InGaAl2N4 [R-3m], -1% uniaxial strain along [0001] / DFT (r2SCAN) / strain energy per atom: 1.726 meV atom⁻¹ / uniaxial tensile stress (negative in compression): -5.471 GPa
tetragonal BaAu2Sn2 [No. 139], shear strain of +4.5% between the [110] and [001] directions / MACE-MPA-0 (machine-learned potential) / strain energy per atom: 3.909 meV atom⁻¹ / tangential stress: 1.016 GPa